Computed values

With TASK, we obtain for tin on the gallium site near the interface of a-Al2O3 on a-InGa3Zn2O8 (0.7 Å into the amorphous InGa3Zn2O8 from interface 1, at a site bonded to 4 O) (remark: one site in one model; the glass itself may hold the carrier; includes a wider rearrangement of the stack; not converged with the cell's size; the same calculation in HSE06 missed its lab check) a +1/-1 CTL referenced to the VBM of amorphous InGa3Zn2O8 of 2.23 eV.